Relaxed structures from a DFT study of the etch step (*O)Si(OH)3 + H2O(g) + H2O(g) → *OH + H2O(g) + Si(OH)4(g) (H2O breaking the last Si-O back bond, with a second H2O as the proton's relay; once the site has reacted with 2 H2O) on amorphous SiO2 with 4.1 OH per nm²

They can include metastable forms, forms that only their symmetry keeps from distorting, and reference structures, such as a clean host or a free molecule. Many lattices were held, and may come from another functional. Learned potentials proposed many of the starting structures, and made any amorphous part.

A slab (20 H, 64 O and 29 Si atoms), relaxed in r2SCAN+rVV10 with the first 34 atoms held:
113
Lattice="12.0481 0 0 -0.1842 12.0409 0 0 0 27.5" pbc="T T F"
H 6.495 8.504 6
H 1.397 2.37 6.221
H 5.891 4.253 6.189
H 11.44 11.547 6.235
O 0.269 11.591 6.618
O 0.771 2.226 6.933
O 8.161 3.645 7.092
H 10.633 4.226 7.212
Si 6.606 3.958 7.436
Si 6.571 8.685 7.449
Si 0.771 0.764 7.654
O 7.192 10.182 7.743
H 2.94 4.14 7.884
Si 9.444 3.98 8.027
O 5.941 2.668 8.148
O 7.549 7.546 8.092
O 5.076 8.57 8.086
O 2.237 0.405 8.21
O 6.488 5.182 8.481
O 9.145 0.083 8.704
O 11.695 0.874 8.784
O 9.067 5.368 8.81
O 3.884 10.753 8.875
O 9.703 2.679 8.951
Si 7.654 6.183 8.968
Si 7.948 10.878 9
Si 3.326 0.06 9.347
Si 10.2 1.178 9.301
Si 4.285 9.267 9.312
O 8.806 9.659 9.647
O 2.968 8.441 9.835
O 6.863 11.426 10.101
O 5.329 9.28 10.562
O 2.308 11.819 10.685
Si 2.97 4.287 9.346
O 2.846 5.871 9.555
O 4.454 1.179 9.654
Si 5.342 2.53 9.659
O 4.371 3.777 9.969
O 1.8 3.526 10.175
O 7.305 6.467 10.512
Si 2.896 7.045 10.633
O 6.488 2.623 10.807
O 10.297 1.043 10.904
Si 9.201 9.477 11.211
O 11.656 3.211 11.455
O 1.56 7.009 11.527
O 4.263 6.986 11.512
O 10.684 9.995 11.504
O 8.987 3.166 11.733
Si 1.208 3.277 11.666
O 9.069 7.934 11.695
Si 7.087 11.465 11.722
Si 10.383 2.332 11.891
Si 7.702 7.074 11.943
Si 5.038 8.373 11.898
Si 7.558 2.429 12.006
Si 1.988 0.247 12.15
O 7.905 0.855 12.072
O 8.156 10.324 12.092
O 1.853 1.885 12.249
H 10.795 6.77 12.227
O 11.312 5.975 12.431
O 6.474 7.972 12.522
O 0.361 11.659 12.45
O 1.46 4.586 12.642
Si 0.869 6.121 12.69
O 4.01 9.179 12.825
O 5.859 11.27 12.759
Si 11.323 10.562 12.883
O 8.036 5.913 12.996
O 2.806 11.595 13.219
O 10.653 1.885 13.407
O 7.077 2.808 13.506
O 11.899 9.246 13.621
H 10.405 4.888 13.71
O 10.234 11.313 13.819
Si 3.341 10.207 13.883
O 1.118 6.937 14.078
Si 5.884 11.295 14.42
Si 10.232 0.746 14.486
O 9.835 4.751 14.493
Si 8.666 5.892 14.488
Si 0.868 8.469 14.625
O 2.21 9.367 14.649
O 8.679 1.015 14.847
O 9.237 7.37 14.833
O 6.141 0.782 14.922
Si 7.311 1.902 14.865
O 4.495 10.644 14.917
O 7.031 10.331 15.037
H 7.959 10.6 15.108
O 7.563 5.471 15.615
H 10.8 3.931 15.71
O 11.19 0.797 15.774
H 7.243 3.823 15.981
O 7.269 2.861 16.149
H 7.2 6.235 16.103
O 0.32 8.466 16.133
O 9.535 9.697 16.137
H 11.28 1.678 16.185
H 10.472 9.923 16.157
Si 9.129 8.138 16.291
H 0.127 3.848 16.426
H 7.021 8.762 16.356
O 11.277 3.5 16.456
H 11.758 7.825 16.538
O 7.557 8.046 16.739
O 10.113 7.389 17.329
H 10.219 4.322 17.708
H 9.895 6.477 17.672
H 8.736 4.564 18.044
O 9.615 4.937 18.169

A slab (20 H, 64 O and 29 Si atoms), relaxed in r2SCAN+rVV10 with the first 34 atoms held:
113
Lattice="12.0481 0 0 -0.1842 12.0409 0 0 0 27.5" pbc="T T F"
H 6.495 8.504 6
H 1.397 2.37 6.221
H 5.891 4.253 6.189
H 11.44 11.547 6.235
O 0.269 11.591 6.618
O 0.771 2.226 6.933
O 8.161 3.645 7.092
H 10.633 4.226 7.212
Si 6.606 3.958 7.436
Si 6.571 8.685 7.449
Si 0.771 0.764 7.654
O 7.192 10.182 7.743
H 2.94 4.14 7.884
Si 9.444 3.98 8.027
O 5.941 2.668 8.148
O 7.549 7.546 8.092
O 5.076 8.57 8.086
O 2.237 0.405 8.21
O 6.488 5.182 8.481
O 9.145 0.083 8.704
O 11.695 0.874 8.784
O 9.067 5.368 8.81
O 3.884 10.753 8.875
O 9.703 2.679 8.951
Si 7.654 6.183 8.968
Si 7.948 10.878 9
Si 3.326 0.06 9.347
Si 10.2 1.178 9.301
Si 4.285 9.267 9.312
O 8.806 9.659 9.647
O 2.968 8.441 9.835
O 6.863 11.426 10.101
O 5.329 9.28 10.562
O 2.308 11.819 10.685
Si 2.99 4.283 9.342
O 2.901 5.871 9.528
O 4.461 1.17 9.655
Si 5.351 2.521 9.658
O 4.383 3.765 9.979
O 1.812 3.529 10.166
O 7.286 6.439 10.514
Si 2.894 7.037 10.615
O 6.524 2.598 10.778
O 10.305 1.046 10.905
Si 9.177 9.46 11.217
O 11.678 3.208 11.457
O 1.526 6.969 11.452
O 4.238 6.995 11.531
O 10.644 9.996 11.564
Si 1.231 3.276 11.661
O 9.04 7.917 11.655
Si 7.08 11.488 11.71
O 9.01 3.159 11.765
Si 10.41 2.329 11.9
Si 7.693 7.038 11.948
Si 5.034 8.371 11.903
Si 7.572 2.429 11.999
Si 1.979 0.242 12.15
O 7.937 0.852 12.083
O 8.111 10.305 12.107
O 1.866 1.879 12.242
H 10.804 6.759 12.425
O 11.337 5.954 12.508
O 6.472 7.961 12.52
O 0.337 11.674 12.461
O 1.503 4.582 12.627
Si 0.9 6.11 12.674
O 5.824 11.342 12.722
O 4.036 9.193 12.853
Si 11.303 10.583 12.923
O 8.028 5.891 13.014
O 2.788 11.583 13.225
O 10.709 1.858 13.409
O 7.02 2.824 13.462
O -0.133 9.296 13.683
H 10.437 4.833 13.933
Si 3.357 10.218 13.905
O 10.199 11.322 13.874
O 1.238 6.979 14.006
H 7.739 10.127 14.162
Si 5.885 11.353 14.378
Si 10.188 0.784 14.502
Si 8.701 6.017 14.5
O 9.351 7.506 14.46
Si 0.91 8.462 14.612
O 9.798 4.816 14.665
O 2.239 9.382 14.701
O 6.157 0.809 14.947
O 8.677 1.181 14.868
Si 7.263 1.998 14.864
O 7.135 10.413 14.864
O 4.518 10.693 14.923
H 9.611 8.029 15.236
O 7.638 5.766 15.695
O 11.103 0.74 15.837
H 7.236 3.94 16.022
O 7.123 2.978 16.114
O 0.292 8.198 16.08
H 7.082 8.985 16.138
H 7.365 6.571 16.183
H 9.827 10.243 16.237
H 10.635 5.386 16.356
H 11.584 8.746 16.37
H 10.958 1.402 16.518
O 9.885 9.329 16.545
H 11.601 6.535 16.732
O 7.41 8.326 16.777
O 10.931 5.934 17.1
Si 8.725 8.818 17.634
H 9.844 6.881 17.988
O 9.296 7.568 18.442
O 8.423 10.123 18.541
H 7.789 10.068 19.258

A slab (20 H, 64 O and 29 Si atoms), relaxed in r2SCAN+rVV10 with the first 34 atoms held:
113
Lattice="12.0481 0 0 -0.1842 12.0409 0 0 0 27.5" pbc="T T F"
H 6.495 8.504 6
H 1.397 2.37 6.221
H 5.891 4.253 6.189
H 11.44 11.547 6.235
O 0.269 11.591 6.618
O 0.771 2.226 6.933
O 8.161 3.645 7.092
H 10.633 4.226 7.212
Si 6.606 3.958 7.436
Si 6.571 8.685 7.449
Si 0.771 0.764 7.654
O 7.192 10.182 7.743
H 2.94 4.14 7.884
Si 9.444 3.98 8.027
O 5.941 2.668 8.148
O 7.549 7.546 8.092
O 5.076 8.57 8.086
O 2.237 0.405 8.21
O 6.488 5.182 8.481
O 9.145 0.083 8.704
O 11.695 0.874 8.784
O 9.067 5.368 8.81
O 3.884 10.753 8.875
O 9.703 2.679 8.951
Si 7.654 6.183 8.968
Si 7.948 10.878 9
Si 3.326 0.06 9.347
Si 10.2 1.178 9.301
Si 4.285 9.267 9.312
O 8.806 9.659 9.647
O 2.968 8.441 9.835
O 6.863 11.426 10.101
O 5.329 9.28 10.562
O 2.308 11.819 10.685
Si 2.965 4.289 9.345
O 2.846 5.873 9.553
O 4.454 1.178 9.653
Si 5.336 2.533 9.656
O 4.366 3.778 9.968
O 1.795 3.526 10.169
O 7.311 6.465 10.514
Si 2.889 7.045 10.634
O 6.488 2.631 10.799
O 10.296 1.048 10.905
Si 9.204 9.478 11.211
O 11.659 3.213 11.466
O 1.548 7.006 11.519
O 4.255 6.987 11.516
O 10.687 9.999 11.499
O 8.988 3.167 11.738
Si 1.213 3.282 11.667
O 9.066 7.938 11.701
Si 7.088 11.466 11.721
Si 10.386 2.334 11.897
Si 7.702 7.074 11.947
Si 5.034 8.373 11.899
Si 7.557 2.434 11.995
Si 1.996 0.253 12.149
O 7.899 0.86 12.07
O 8.163 10.332 12.093
O 1.858 1.888 12.244
H 10.8 6.762 12.284
O 11.319 5.968 12.482
O 6.471 7.972 12.521
O 0.373 11.654 12.452
O 1.48 4.59 12.636
Si 0.881 6.121 12.702
O 4.009 9.185 12.825
O 5.864 11.266 12.762
Si 11.335 10.556 12.878
O 8.032 5.915 13.005
O 2.822 11.61 13.215
O 10.647 1.879 13.413
O 7.063 2.812 13.495
O 11.902 9.233 13.608
H 10.435 4.864 13.846
O 10.257 11.313 13.823
Si 3.341 10.216 13.879
O 1.156 6.949 14.076
Si 5.882 11.287 14.422
Si 10.227 0.74 14.488
Si 8.639 5.897 14.507
O 9.795 4.751 14.572
Si 0.877 8.473 14.624
O 2.205 9.391 14.646
O 8.664 1.002 14.831
Si 7.299 1.888 14.832
O 6.124 0.783 14.916
O 9.197 7.38 14.851
O 4.493 10.643 14.921
O 7.022 10.33 15.053
H 7.959 10.57 15.116
O 7.521 5.468 15.621
O 11.135 0.798 15.813
H 7.213 3.813 15.982
O 7.313 2.847 16.131
H 10.125 3.723 16.054
H 7.187 6.219 16.145
O 0.326 8.484 16.126
O 9.498 9.721 16.111
H 10.43 9.97 16.142
Si 9.126 8.156 16.303
H 10.946 1.564 16.389
H 7.01 8.741 16.439
H 11.76 7.853 16.545
H 9.079 2.895 16.785
O 7.572 8.039 16.807
O 10.015 3.171 16.855
O 10.16 7.453 17.318
H 9.972 6.61 17.825
H 9.889 4.436 18.066
O 9.777 5.242 18.622
H 8.953 5.126 19.103

A slab (20 H, 64 O and 29 Si atoms), relaxed in r2SCAN+rVV10 with the first 34 atoms held:
113
Lattice="12.0481 0 0 -0.1842 12.0409 0 0 0 27.5" pbc="T T F"
H 6.495 8.504 6
H 1.397 2.37 6.221
H 5.891 4.253 6.189
H 11.44 11.547 6.235
O 0.269 11.591 6.618
O 0.771 2.226 6.933
O 8.161 3.645 7.092
H 10.633 4.226 7.212
Si 6.606 3.958 7.436
Si 6.571 8.685 7.449
Si 0.771 0.764 7.654
O 7.192 10.182 7.743
H 2.94 4.14 7.884
Si 9.444 3.98 8.027
O 5.941 2.668 8.148
O 7.549 7.546 8.092
O 5.076 8.57 8.086
O 2.237 0.405 8.21
O 6.488 5.182 8.481
O 9.145 0.083 8.704
O 11.695 0.874 8.784
O 9.067 5.368 8.81
O 3.884 10.753 8.875
O 9.703 2.679 8.951
Si 7.654 6.183 8.968
Si 7.948 10.878 9
Si 3.326 0.06 9.347
Si 10.2 1.178 9.301
Si 4.285 9.267 9.312
O 8.806 9.659 9.647
O 2.968 8.441 9.835
O 6.863 11.426 10.101
O 5.329 9.28 10.562
O 2.308 11.819 10.685
Si 2.965 4.289 9.344
O 2.845 5.872 9.553
O 4.454 1.178 9.654
Si 5.337 2.533 9.656
O 4.366 3.778 9.968
O 1.795 3.525 10.169
O 7.313 6.463 10.516
Si 2.888 7.045 10.633
O 6.489 2.632 10.798
O 10.296 1.048 10.906
Si 9.202 9.478 11.211
O 11.658 3.213 11.464
O 1.546 7.006 11.518
O 4.254 6.987 11.517
O 10.687 9.996 11.498
O 8.987 3.167 11.739
Si 1.212 3.281 11.665
O 9.065 7.939 11.703
Si 7.088 11.467 11.721
Si 10.385 2.335 11.897
Si 7.701 7.073 11.95
Si 5.033 8.373 11.899
Si 7.556 2.434 11.995
Si 1.995 0.252 12.149
O 7.899 0.86 12.069
O 8.162 10.333 12.093
O 1.856 1.887 12.244
H 10.796 6.759 12.279
O 0.373 11.652 12.45
O 11.316 5.966 12.48
O 6.47 7.972 12.521
O 1.477 4.59 12.634
Si 0.879 6.12 12.699
O 4.007 9.186 12.823
O 5.862 11.27 12.761
Si 11.335 10.555 12.876
O 8.034 5.919 13.013
O 2.819 11.61 13.217
O 10.65 1.878 13.413
O 7.061 2.813 13.494
O 11.9 9.233 13.611
H 10.435 4.871 13.845
O 10.257 11.312 13.82
Si 3.34 10.216 13.879
O 1.153 6.947 14.074
Si 5.879 11.292 14.42
Si 10.224 0.738 14.484
Si 8.64 5.902 14.515
O 9.8 4.758 14.576
Si 0.876 8.47 14.623
O 2.204 9.389 14.647
O 8.661 0.999 14.825
Si 7.298 1.89 14.832
O 6.121 0.786 14.916
O 9.2 7.383 14.864
O 4.492 10.645 14.92
O 7.021 10.335 15.049
H 7.957 10.578 15.115
O 7.523 5.463 15.624
O 11.129 0.794 15.813
H 10.129 3.712 16.044
H 7.222 3.812 15.995
O 7.324 2.845 16.133
O 0.328 8.476 16.128
O 9.497 9.738 16.108
H 10.431 9.979 16.107
H 7.199 6.197 16.177
Si 9.115 8.175 16.308
H 10.934 1.56 16.386
H 6.999 8.752 16.406
H 11.746 7.855 16.536
H 9.079 2.898 16.789
O 10.019 3.167 16.85
O 7.562 8.068 16.804
O 10.145 7.48 17.337
H 9.934 6.623 17.808
H 9.82 4.438 18.019
O 9.57 5.244 18.53
H 9.928 5.132 19.415

A slab (20 H, 64 O and 29 Si atoms), relaxed in r2SCAN+rVV10 with the first 34 atoms held:
113
Lattice="12.0481 0 0 -0.1842 12.0409 0 0 0 27.5" pbc="T T F"
H 6.495 8.504 6
H 1.397 2.37 6.221
H 5.891 4.253 6.189
H 11.44 11.547 6.235
O 0.269 11.591 6.618
O 0.771 2.226 6.933
O 8.161 3.645 7.092
H 10.633 4.226 7.212
Si 6.606 3.958 7.436
Si 6.571 8.685 7.449
Si 0.771 0.764 7.654
O 7.192 10.182 7.743
H 2.94 4.14 7.884
Si 9.444 3.98 8.027
O 5.941 2.668 8.148
O 7.549 7.546 8.092
O 5.076 8.57 8.086
O 2.237 0.405 8.21
O 6.488 5.182 8.481
O 9.145 0.083 8.704
O 11.695 0.874 8.784
O 9.067 5.368 8.81
O 3.884 10.753 8.875
O 9.703 2.679 8.951
Si 7.654 6.183 8.968
Si 7.948 10.878 9
Si 3.326 0.06 9.347
Si 10.2 1.178 9.301
Si 4.285 9.267 9.312
O 8.806 9.659 9.647
O 2.968 8.441 9.835
O 6.863 11.426 10.101
O 5.329 9.28 10.562
O 2.308 11.819 10.685
Si 2.968 4.287 9.345
O 2.846 5.872 9.553
O 4.454 1.178 9.653
Si 5.34 2.531 9.659
O 4.368 3.777 9.968
O 1.797 3.527 10.172
O 7.305 6.467 10.512
Si 2.896 7.044 10.632
O 6.487 2.625 10.807
O 10.297 1.044 10.905
Si 9.201 9.477 11.211
O 11.655 3.21 11.456
O 1.56 7.008 11.525
O 4.263 6.985 11.511
O 10.684 9.994 11.504
O 8.985 3.165 11.732
Si 1.207 3.277 11.664
O 9.068 7.934 11.695
Si 7.086 11.465 11.722
Si 10.381 2.333 11.893
Si 7.701 7.074 11.943
Si 5.037 8.373 11.899
Si 7.556 2.429 12.005
Si 1.988 0.247 12.149
O 7.904 0.855 12.071
O 8.156 10.324 12.092
O 1.854 1.885 12.246
H 10.797 6.772 12.226
O 11.313 5.976 12.429
O 0.36 11.66 12.448
O 6.474 7.973 12.522
O 1.461 4.587 12.64
Si 0.871 6.122 12.688
O 4.008 9.179 12.825
O 5.858 11.271 12.759
Si 11.323 10.563 12.883
O 8.035 5.912 12.996
O 2.804 11.596 13.219
O 10.651 1.885 13.409
O 7.076 2.81 13.504
O 11.9 9.247 13.621
H 10.42 4.911 13.71
O 10.235 11.314 13.818
Si 3.34 10.207 13.882
O 1.12 6.937 14.076
Si 5.882 11.297 14.421
Si 10.227 0.745 14.485
O 9.848 4.767 14.492
Si 8.67 5.898 14.486
Si 0.869 8.468 14.625
O 2.21 9.367 14.65
O 8.673 1.012 14.842
O 9.232 7.382 14.823
O 6.135 0.785 14.92
Si 7.307 1.903 14.864
O 4.493 10.644 14.917
O 7.029 10.335 15.039
H 7.956 10.604 15.113
O 7.574 5.473 15.618
H 10.788 3.931 15.718
O 11.178 0.796 15.78
H 7.254 3.824 15.983
O 7.269 2.861 16.148
H 7.209 6.236 16.106
O 0.321 8.462 16.132
O 9.528 9.707 16.129
H 11.249 1.674 16.201
H 10.463 9.94 16.161
Si 9.123 8.148 16.282
H 7.014 8.764 16.349
O 11.238 3.494 16.477
H 0.091 3.834 16.476
H 11.751 7.828 16.536
O 7.553 8.05 16.731
O 10.108 7.4 17.32
H 10.184 4.331 17.703
H 9.881 6.493 17.669
H 8.711 4.583 18.078
O 9.594 4.956 18.17

A slab (20 H, 64 O and 29 Si atoms), relaxed in r2SCAN+rVV10 with the first 34 atoms held:
113
Lattice="12.0481 0 0 -0.1842 12.0409 0 0 0 27.5" pbc="T T F"
H 6.495 8.504 6
H 1.397 2.37 6.221
H 5.891 4.253 6.189
H 11.44 11.547 6.235
O 0.269 11.591 6.618
O 0.771 2.226 6.933
O 8.161 3.645 7.092
H 10.633 4.226 7.212
Si 6.606 3.958 7.436
Si 6.571 8.685 7.449
Si 0.771 0.764 7.654
O 7.192 10.182 7.743
H 2.94 4.14 7.884
Si 9.444 3.98 8.027
O 5.941 2.668 8.148
O 7.549 7.546 8.092
O 5.076 8.57 8.086
O 2.237 0.405 8.21
O 6.488 5.182 8.481
O 9.145 0.083 8.704
O 11.695 0.874 8.784
O 9.067 5.368 8.81
O 3.884 10.753 8.875
O 9.703 2.679 8.951
Si 7.654 6.183 8.968
Si 7.948 10.878 9
Si 3.326 0.06 9.347
Si 10.2 1.178 9.301
Si 4.285 9.267 9.312
O 8.806 9.659 9.647
O 2.968 8.441 9.835
O 6.863 11.426 10.101
O 5.329 9.28 10.562
O 2.308 11.819 10.685
Si 2.968 4.286 9.345
O 2.846 5.87 9.553
O 4.453 1.179 9.654
Si 5.341 2.531 9.659
O 4.369 3.777 9.969
O 1.798 3.526 10.175
O 7.305 6.466 10.513
Si 2.898 7.044 10.63
O 6.484 2.624 10.81
O 10.297 1.044 10.904
Si 9.201 9.476 11.21
O 11.654 3.211 11.459
O 1.562 7.009 11.524
O 4.264 6.984 11.511
O 10.686 9.989 11.505
O 8.983 3.165 11.732
Si 1.206 3.276 11.666
O 9.068 7.933 11.694
Si 7.087 11.464 11.721
Si 10.38 2.332 11.892
Si 7.701 7.073 11.944
Si 5.037 8.372 11.897
Si 7.555 2.428 12.008
Si 1.988 0.245 12.15
O 7.904 0.854 12.073
O 8.157 10.324 12.092
H 10.799 6.775 12.214
O 1.85 1.884 12.251
O 11.314 5.98 12.421
O 6.473 7.973 12.522
O 0.362 11.654 12.451
O 1.459 4.586 12.642
Si 0.872 6.122 12.686
O 4.007 9.176 12.824
O 5.86 11.267 12.76
Si 11.324 10.558 12.884
O 8.033 5.913 12.999
O 2.806 11.595 13.219
O 10.649 1.882 13.408
O 7.078 2.806 13.509
O 11.899 9.241 13.624
H 10.423 4.92 13.685
O 10.236 11.31 13.819
Si 3.341 10.205 13.881
O 1.122 6.934 14.075
Si 5.885 11.291 14.421
Si 10.23 0.742 14.485
O 9.861 4.77 14.473
Si 8.678 5.896 14.485
Si 0.87 8.465 14.627
O 2.211 9.365 14.649
O 8.676 1.006 14.846
O 9.235 7.381 14.826
O 6.139 0.778 14.924
Si 7.31 1.897 14.868
O 4.495 10.64 14.917
O 7.03 10.326 15.039
H 7.959 10.591 15.108
O 7.595 5.459 15.623
H 10.83 3.946 15.676
O 11.189 0.798 15.773
H 7.268 3.815 15.992
H 7.226 6.216 16.117
O 0.329 8.454 16.136
O 9.532 9.703 16.138
H 11.288 1.683 16.173
O 7.269 2.851 16.154
H 10.467 9.936 16.161
Si 9.131 8.142 16.287
O 11.302 3.514 16.424
H 0.156 3.853 16.396
H 7.018 8.746 16.368
H 11.748 7.829 16.539
O 7.565 8.038 16.749
O 10.127 7.394 17.315
H 10.279 4.337 17.676
H 9.921 6.481 17.665
H 8.82 4.544 18.138
O 9.695 4.945 18.173

A slab (14 H, 59 O and 28 Si atoms), relaxed in r2SCAN+rVV10 with the first 34 atoms held:
101
Lattice="12.0481 0 0 -0.1842 12.0409 0 0 0 27.5" pbc="T T F"
H 6.495 8.504 6
H 1.397 2.37 6.221
H 5.891 4.253 6.189
H 11.44 11.547 6.235
O 0.269 11.591 6.618
O 0.771 2.226 6.933
O 8.161 3.645 7.092
H 10.633 4.226 7.212
Si 6.606 3.958 7.436
Si 6.571 8.685 7.449
Si 0.771 0.764 7.654
O 7.192 10.182 7.743
H 2.94 4.14 7.884
Si 9.444 3.98 8.027
O 5.941 2.668 8.148
O 7.549 7.546 8.092
O 5.076 8.57 8.086
O 2.237 0.405 8.21
O 6.488 5.182 8.481
O 9.145 0.083 8.704
O 11.695 0.874 8.784
O 9.067 5.368 8.81
O 3.884 10.753 8.875
O 9.703 2.679 8.951
Si 7.654 6.183 8.968
Si 7.948 10.878 9
Si 3.326 0.06 9.347
Si 10.2 1.178 9.301
Si 4.285 9.267 9.312
O 8.806 9.659 9.647
O 2.968 8.441 9.835
O 6.863 11.426 10.101
O 5.329 9.28 10.562
O 2.308 11.819 10.685
Si 2.986 4.285 9.34
O 2.895 5.873 9.527
O 4.459 1.173 9.653
Si 5.348 2.523 9.659
O 4.378 3.767 9.976
O 1.805 3.535 10.16
O 7.332 6.447 10.528
Si 2.896 7.037 10.615
O 6.512 2.61 10.788
O 10.29 1.038 10.903
Si 9.185 9.486 11.216
O 11.677 3.187 11.451
O 1.532 6.976 11.458
O 4.246 6.99 11.522
O 10.65 10.045 11.519
O 9.002 3.159 11.746
Si 1.23 3.275 11.655
O 9.065 7.95 11.701
Si 7.069 11.483 11.713
Si 10.398 2.323 11.893
Si 5.032 8.372 11.902
Si 7.566 2.433 12.004
Si 7.716 7.064 11.964
Si 1.983 0.256 12.145
O 7.913 0.855 12.088
O 8.123 10.324 12.105
O 1.899 1.895 12.239
H 10.776 6.74 12.331
O 11.315 5.944 12.449
O 0.32 11.74 12.427
O 6.47 7.961 12.518
O 1.485 4.584 12.623
Si 0.87 6.107 12.652
O 5.811 11.308 12.714
O 4.01 9.172 12.85
Si 11.314 10.621 12.879
O 8.072 5.956 13.064
O 2.754 11.561 13.229
O 10.684 1.861 13.402
O 7.042 2.831 13.479
O -0.069 9.318 13.563
H 10.449 4.581 13.941
Si 3.348 10.205 13.909
O 10.23 11.32 13.873
O 1.174 6.969 14.001
H 7.862 10.24 14.317
Si 5.891 11.317 14.377
Si 10.197 0.776 14.503
Si 8.8 5.878 14.52
O 9.773 4.589 14.631
Si 0.893 8.473 14.554
O 9.534 7.321 14.692
O 2.234 9.363 14.729
O 6.134 0.796 14.903
O 8.674 1.133 14.865
Si 7.264 1.956 14.86
O 7.11 10.395 14.898
O 4.507 10.678 14.919
H 10.231 7.445 15.349
O 7.698 5.583 15.694
O 11.145 0.813 15.815
H 7.069 6.279 15.9
H 7.297 3.855 16.04
O 0.14 8.231 15.978
O 7.113 2.904 16.138
H 11.024 1.548 16.421
H 0.048 8.99 16.56

A slab (14 H, 59 O and 28 Si atoms), relaxed in r2SCAN+rVV10 with the first 34 atoms held:
101
Lattice="12.0481 0 0 -0.1842 12.0409 0 0 0 27.5" pbc="T T F"
H 6.495 8.504 6
H 1.397 2.37 6.221
H 5.891 4.253 6.189
H 11.44 11.547 6.235
O 0.269 11.591 6.618
O 0.771 2.226 6.933
O 8.161 3.645 7.092
H 10.633 4.226 7.212
Si 6.606 3.958 7.436
Si 6.571 8.685 7.449
Si 0.771 0.764 7.654
O 7.192 10.182 7.743
H 2.94 4.14 7.884
Si 9.444 3.98 8.027
O 5.941 2.668 8.148
O 7.549 7.546 8.092
O 5.076 8.57 8.086
O 2.237 0.405 8.21
O 6.488 5.182 8.481
O 9.145 0.083 8.704
O 11.695 0.874 8.784
O 9.067 5.368 8.81
O 3.884 10.753 8.875
O 9.703 2.679 8.951
Si 7.654 6.183 8.968
Si 7.948 10.878 9
Si 3.326 0.06 9.347
Si 10.2 1.178 9.301
Si 4.285 9.267 9.312
O 8.806 9.659 9.647
O 2.968 8.441 9.835
O 6.863 11.426 10.101
O 5.329 9.28 10.562
O 2.308 11.819 10.685
Si 2.989 4.286 9.339
O 2.907 5.875 9.519
O 4.459 1.172 9.654
Si 5.349 2.523 9.659
O 4.378 3.765 9.978
O 1.807 3.541 10.163
O 7.332 6.446 10.528
Si 2.896 7.036 10.611
O 6.513 2.61 10.787
O 10.297 1.042 10.903
Si 9.185 9.488 11.217
O 1.525 6.964 11.443
O 11.677 3.198 11.453
O 4.241 6.991 11.526
O 10.65 10.048 11.523
O 9.004 3.164 11.745
Si 1.23 3.278 11.657
O 9.065 7.951 11.699
Si 7.072 11.484 11.714
Si 10.4 2.329 11.891
Si 5.034 8.371 11.902
Si 7.568 2.434 12.001
Si 7.718 7.065 11.963
Si 1.986 0.252 12.148
O 7.917 0.857 12.084
O 8.124 10.326 12.103
O 1.889 1.891 12.238
H 10.789 6.748 12.373
O 0.334 11.716 12.448
O 11.326 5.949 12.485
O 6.47 7.957 12.517
O 1.493 4.582 12.629
Si 0.885 6.108 12.658
O 5.818 11.315 12.721
O 4.017 9.176 12.85
Si 11.308 10.611 12.89
O 8.075 5.956 13.062
O 2.774 11.57 13.227
O 10.685 1.865 13.4
O 7.046 2.833 13.477
O -0.102 9.29 13.573
H 10.446 4.595 13.941
Si 3.357 10.211 13.906
O 10.226 11.324 13.877
O 1.221 6.983 13.992
H 7.931 10.35 14.427
Si 5.896 11.321 14.384
Si 10.203 0.783 14.505
Si 8.799 5.889 14.521
O 9.774 4.602 14.636
Si 0.894 8.484 14.552
O 9.523 7.337 14.681
O 2.236 9.372 14.719
O 6.135 0.803 14.905
O 8.674 1.128 14.861
Si 7.269 1.959 14.857
O 7.101 10.387 14.915
O 4.515 10.674 14.924
H 10.173 7.503 15.376
O 7.699 5.597 15.698
O 11.15 0.829 15.814
H 7.062 6.291 15.888
H 7.306 3.862 16.034
O 0.099 8.337 15.964
O 7.125 2.91 16.134
H 11.024 1.561 16.422
H 0.6 8.179 16.767
